Crystal; Symmetry; System; Method; Remark; A_iso(²⁵Mg) [MHz]; Anisotropic ²⁵Mg hyperfine coupling constant b (A∥ = a + 2b) [MHz]
4H-carborundum; No. 186; boron substitutional on carbon complexed with a magnesium substitutional on silicon (B_C–Mg_Si), 4H polytype, charge 0, spin 1/2, on the hexagonal site of Si and the quasi-cubic site of C, about C1 symmetry, nucleus: Mg with 3 C at 2.05 to 2.15 Å and 1 B at 2.29 Å, part of the defect, 2.15 Å from the atom with the most spin; DFT-HSE06; "this charge is never the stable one; the isotropic part lacks core polarization"; 12.5; -3.29
magnesium monoxide; -; aluminum substitutional on magnesium complexed with a vacant magnesium site (Al_Mg–Vac_Mg), charge +1, spin 1, about C2v symmetry, nucleus: Mg with 6 O at 2.04 to 2.15 Å, 2.15 Å from the atom with the most spin, mean of 4 alike; PBEsol on HSE06 geometries; the isotropic part lacks core polarization; 1.11; -0.04